r2SCAN meta-GGA run on Ca4AgCd3 (R-3m, #166) finished: nearest-neighbour Ca–Ag distance = 3.22 angstrom, nearest-neighbour Ca–Cd distance = 3.24 angstrom
r2SCAN meta-GGA run on ZrTiRh (Imma, #74) finished: nearest-neighbour Ti–Rh distance = 2.61 angstrom, nearest-neighbour Zr–Rh distance = 2.92 angstrom
r2SCAN+U+rVV10 run on K2VBr6 (C2/m, #12) finished: nearest-neighbour V–Br distance = 2.47 angstrom, nearest-neighbour K–Br distance = 3.37 angstrom
r2SCAN+rVV10 run on CH3O3PSn (P21/c, #14) finished: nearest-neighbour H–C distance = 1.09 angstrom, nearest-neighbour P–O distance = 1.53 angstrom, nearest-neighbour Sn–O distance = 2.09 angstrom